Relaxed structures from a DFT study of Al on Ti's site next to Y on Ti's site in TiO2 (I41/amd)

They can include metastable forms, forms that only their symmetry keeps from distorting, and reference structures, such as a clean host or a free molecule. Many lattices were held, and may come from another functional. Learned potentials proposed many of the starting structures, and made any amorphous part.

A supercell with the defect (1 Al, 108 O, 52 Ti and 1 Y atoms), relaxed in r2SCAN:
162
Lattice="-3.7775 7.5551 9.5809 -7.5551 3.7775 -9.5809 -13.2214 -1.8888 4.7904" pbc="T T T"
O -7.9 2.844 -6.638
O -15.171 2.82 -6.326
O -11.345 2.829 -6.106
Ti -5.49 2.838 -6.017
Ti -13.313 2.84 -5.923
Ti -9.59 2.838 -5.619
O -13.252 4.724 -5.556
O -9.451 4.742 -5.477
O -17.011 2.834 -3.986
O -5.719 2.839 -4.019
O -9.45 6.65 -3.964
O -13.259 2.836 -3.93
O -9.438 2.833 -3.796
Ti -17.013 4.728 -3.586
Ti -13.215 4.729 -3.566
Ti -9.446 4.823 -3.499
O -15.12 4.747 -3.195
O -11.335 4.745 -3.154
O -7.563 4.746 -3.155
O -13.192 0.939 -1.581
O -5.668 0.975 -1.622
O -1.892 0.959 -1.638
O -20.791 4.697 -1.604
O -17.023 4.651 -1.609
O -13.224 4.702 -1.591
O -5.671 4.752 -1.617
O -13.218 8.469 -1.632
O -9.436 8.486 -1.607
O -16.964 0.938 -1.542
O -9.428 0.899 -1.549
O -9.445 4.778 -1.543
Ti -15.016 0.945 -1.172
Ti -7.53 0.939 -1.165
Ti -11.301 0.951 -1.163
Ti -3.783 0.952 -1.25
Ti -18.909 4.715 -1.207
Ti -15.128 4.717 -1.224
Ti -11.352 4.732 -1.154
Ti -7.541 4.72 -1.167
Ti -11.338 8.503 -1.216
O -3.779 2.902 -0.865
O -15.143 6.55 -0.86
O -18.974 2.804 -0.818
O -15.097 2.809 -0.797
O -11.309 2.84 -0.783
O -7.556 2.833 -0.779
O -18.879 6.603 -0.794
O -11.363 6.631 -0.775
O -7.539 6.617 -0.774
O -11.326 10.387 -0.797
O -3.732 1.081 0.669
O -15.057 8.37 0.673
O -15.07 0.937 0.796
O -11.332 0.948 0.801
O -7.548 0.94 0.811
O -18.895 4.708 0.773
O -15.101 4.697 0.771
O -11.335 4.736 0.805
O -7.544 4.724 0.809
O -11.261 8.539 0.785
Al -11.099 10.389 1.012
Ti -18.908 2.829 1.195
Ti -15.102 2.827 1.188
Ti -7.55 2.831 1.217
Ti -11.332 2.869 1.206
Ti -3.771 2.885 1.16
Ti -22.658 6.649 1.21
Ti -18.877 6.602 1.194
Ti -15.101 6.569 1.164
Ti -7.554 6.615 1.215
Ti -11.331 6.7 1.196
Y -14.963 10.392 1.282
O -17.007 2.825 1.569
O -13.214 2.828 1.6
O -9.441 2.837 1.611
O -5.66 2.846 1.605
O -20.765 6.609 1.61
O -16.994 6.593 1.603
O -13.214 6.606 1.617
O -9.441 6.605 1.608
O -12.771 10.39 1.919
O -11.353 -0.934 3.178
O -11.337 2.83 3.19
O -7.553 2.827 3.194
O -3.773 2.812 3.174
O -15.104 2.867 3.165
O -18.884 6.625 3.185
O -15.103 6.64 3.176
O -11.341 6.63 3.193
O -7.559 6.637 3.196
Ti -13.241 -0.947 3.569
Ti -9.49 -0.924 3.605
Ti -16.995 2.847 3.553
Ti -13.225 2.823 3.594
Ti -9.447 2.837 3.592
Ti -5.654 2.829 3.592
Ti -1.895 2.842 3.601
Ti -20.77 6.59 3.588
Ti -16.989 6.611 3.587
Ti -13.225 6.594 3.601
Ti -9.457 6.615 3.587
Ti -5.662 6.606 3.59
O -13.256 0.929 3.997
O -9.47 0.948 4.004
O -13.22 4.716 4.002
O -9.457 4.727 3.985
O -5.657 4.717 3.985
O -16.995 4.754 3.994
O -20.809 8.494 4.023
O -17.025 8.5 4.036
O -9.527 8.531 3.969
O -13.211 8.479 4.102
O -13.152 -0.981 5.566
O -13.217 2.809 5.571
O -9.46 2.837 5.576
O -5.633 2.836 5.581
O -16.994 2.865 5.552
O -20.767 6.61 5.592
O -16.985 6.613 5.595
O -13.235 6.563 5.615
O -9.433 6.623 5.563
O -5.689 6.605 5.575
Ti -20.741 8.495 5.948
Ti -13.226 0.858 5.977
Ti -16.995 4.735 5.986
Ti -13.215 4.651 5.997
Ti -9.446 4.724 5.971
Ti -5.664 4.715 5.977
Ti -16.976 8.495 5.994
Ti -9.457 8.513 5.969
Ti -13.207 8.38 6.059
O -7.558 4.688 6.339
O -7.568 8.552 6.328
O -15.107 0.954 6.405
O -11.344 0.967 6.394
O -18.885 4.722 6.401
O -15.108 4.706 6.402
O -11.334 4.724 6.393
O -3.77 4.763 6.385
O -22.641 8.497 6.441
O -18.886 8.486 6.423
O -15.104 8.487 6.421
O -11.334 8.459 6.421
O -16.994 4.72 7.98
O -13.214 4.706 7.983
O -9.45 4.707 7.953
Ti -7.564 4.724 8.33
Ti -15.11 4.722 8.377
Ti -11.33 4.719 8.384
O -7.54 6.614 8.602
O -15.111 2.832 8.793
O -18.865 6.603 8.782
O -15.107 6.608 8.791
O -11.298 6.603 8.818
O -15.085 4.73 10.368
O -11.335 4.711 10.376
Ti -18.892 6.597 10.76
Ti -15.111 6.62 10.773
Ti -11.333 6.595 10.809
O -16.998 6.583 11.164
O -13.229 6.611 11.204
O -9.513 6.605 11.31
